First-principles data

formula; system; functional; remark; charge transition level (CTL) +4/0 with the β-Ga2O3 VBM set to zero [eV]
C on O's site near the interface of amorphous Al2O3 on β-Ga2O3(-201); 0.8 Å into the β-Ga2O3 from interface 1; DFT (r2SCAN); "one site in one model; includes a wider rearrangement of the stack; the same calculation in HSE06 missed its lab check"; 1.93